Simulation summary

| Compound | Functional | Result |
|---|---|---|
| P6_3/mmc Re(0001)/R-3c InBO3(10-11) stack | r²SCAN+rVV10 | shortest interfacial contact distance 2.11 Å; interface dipole 0.604 eV |
| Fm-3m Ag(100)/P-3m1 CaZn2P2(0001) stack | r²SCAN+rVV10 | shortest interfacial contact distance 2.55 Å; interface dipole 0.120 eV |
| Pnnm CuSe2(010)/Fm-3m CaO(100) stack | r²SCAN+rVV10 | shortest interfacial contact distance 3.03 Å; interface dipole 1.06 eV |
| Cmcm TiSi2(010)/R32 Ga7Te10(01-12) stack | r²SCAN+rVV10 | shortest interfacial contact distance 2.43 Å; interface dipole -1.27 eV |
| P4/mmm MnAl(101)/I-42d ZnCN2(100) stack | r²SCAN+rVV10 | shortest interfacial contact distance 1.95 Å; interface dipole 0.298 eV |
| Pm-3n V3Sn(111)/P6_3mc CdS(10-10) stack, fit 2 | r²SCAN+rVV10 | shortest interfacial contact distance 2.27 Å; interface dipole -0.613 eV |
| Fm-3m HfN(100)/I-4 ZnAl2Se4(001) stack | r²SCAN+rVV10 | shortest interfacial contact distance 2.00 Å; interface dipole -2.35 eV |
| Fm-3m Pb(100)/Fddd SrN6(113) stack, fit 2 | r²SCAN+rVV10 | shortest interfacial contact distance 2.78 Å; interface dipole 0.328 eV |
| Fm-3m Pt(100) on P21/c TaON(111) | r²SCAN+rVV10 | shortest interfacial contact distance 2.02 Å; interface dipole 0.615 eV |
| Fm-3m Cu(111)/P-1 Ca2V2O7(001) stack | r²SCAN+rVV10 | shortest interfacial contact distance 1.99 Å; interface dipole -0.701 eV |
| P-6m2 MoP(10-10)/Pn-3m Ag2O(100) stack, fit 3 | r²SCAN+rVV10 | shortest interfacial contact distance 1.55 Å |
| Fm-3m Ag(100)/Fm-3m Ba2MgWO6(100) stack | r²SCAN+rVV10 | shortest interfacial contact distance 2.48 Å; interface dipole 0.716 eV |
| P63/mmc V2AlC(0001) on I-42d AgInSe2(101) | r²SCAN+rVV10 | shortest interfacial contact distance 2.41 Å; interface dipole -0.226 eV |
| Fm-3m HfN(100) on P4mm BaTiO3(100) | r²SCAN+rVV10 | shortest interfacial contact distance 2.04 Å; interface dipole -2.00 eV |
| P4_2/n Hf3Ge(110)/C2/c NdNbO4(010) stack | r²SCAN+rVV10 | shortest interfacial contact distance 2.10 Å; interface dipole -0.148 eV |
| Im-3m Li(100) on I4/mmm Ba2ZrS4(001) | r²SCAN+rVV10 | shortest interfacial contact distance 2.37 Å; interface dipole 0.335 eV |
| Fm-3m Ir(100)/P-4m2 CdZnTe2(001) [zincblende (100)] stack | r²SCAN+rVV10 | shortest interfacial contact distance 2.49 Å; interface dipole 1.11 eV |
| Fm-3m Au(110) on R-3m RbLuS2(10-14), fit 2 | r²SCAN+rVV10 | shortest interfacial contact distance 2.43 Å; interface dipole 2.00 eV |
| Pm-3m AuZn(100)/Pnma CuSbS2(001) stack | r²SCAN+rVV10 | shortest interfacial contact distance 2.35 Å; interface dipole 0.0959 eV |
| Pm-3m LaPb3(111)/P-6c2 BaTiSi3O9(0001) stack | r²SCAN+rVV10 | shortest interfacial contact distance 2.18 Å; interface dipole -1.04 eV |
| Fm-3m Ag(110)/Fm-3m Rb2O(110) stack, fit 3 | r²SCAN+rVV10 | shortest interfacial contact distance 2.05 Å; interface dipole 2.40 eV |
| P4/mbm V3B2(100)/F-43m AlSb(110) stack | r²SCAN+rVV10 | shortest interfacial contact distance 2.19 Å; interface dipole -0.604 eV |
| R-3m Sb(01-15)/P6_3/mmc YCuO2(10-10) stack | r²SCAN+rVV10 | shortest interfacial contact distance 2.77 Å; interface dipole 0.304 eV |
| Pm-3m ThTe(110) on P212121 Ag2SiO3(001) | r²SCAN+rVV10 | shortest interfacial contact distance 2.12 Å; interface dipole -1.79 eV |
| I-42d CaGeN2(001)/Fd-3m Ge(100) stack | r²SCAN+rVV10 | shortest interfacial contact distance 1.84 Å |
| Pmmn Cu3Ge(001)/Fm-3m NaCl(110) stack | r²SCAN+rVV10 | shortest interfacial contact distance 2.50 Å; interface dipole 0.680 eV |
| I4/mmm La2BiO2(101) on Fm-3m GeTe(111) | r²SCAN+rVV10 | shortest interfacial contact distance 3.20 Å; interface dipole -2.27 eV |
| P63/mmc Be(0001) on Pnma SrZrO3(010) | r²SCAN+rVV10 | shortest interfacial contact distance 1.58 Å; interface dipole 2.15 eV |
| P4/mmm Ba2Nb5O9(001)/Fm-3m SnTe(100) stack | r²SCAN+rVV10 | shortest interfacial contact distance 3.49 Å; interface dipole -1.29 eV |
| I4_1md NbAs(101)/Pnma YF3(010) stack | r²SCAN+rVV10 | shortest interfacial contact distance 2.12 Å; interface dipole 0.556 eV |
| Fd-3m HfMo2(100)/P4_2/nmc HfO2(100) stack | r²SCAN+rVV10 | shortest interfacial contact distance 1.98 Å; interface dipole 0.706 eV |
| P6_3/mmc V2AlC(10-10)/Fm-3m CaTe(100) stack | r²SCAN+rVV10 | shortest interfacial contact distance 2.72 Å; interface dipole 0.808 eV |